{"formula": "La2RuIr3", "sg": "P63/mmc", "xc": "r2SCAN meta-GGA", "computed band gap with SOC [eV]": 0.00}
{"formula": "BiKIF3", "sg": "C2/m, #12", "xc": "r2SCAN meta-GGA", "formation enthalpy [eV/atom]": -2.3}